First-principles data

InGaZnO4 quenched into the amorphous state at 270 K ps⁻¹, Ga atom (bonded to 4 O; 3.49 Å from the defect) at interstitial H (charge -1; as H on metal; nearest metals Zn at 1.7 Å, In at 1.8 Å, Zn at 2.9 Å, Ga at 3.2 Å and In at 3.4 Å) by LAK on r2SCAN geometries (remark: such values missed their lab check; a learned potential made the glass; usually not the lowest form at this charge; includes a lasting rearrangement of the glass; the sign means little, as η is near 1) -> ⁷¹Ga quadrupole coupling constant (C_Q) 10.5 MHz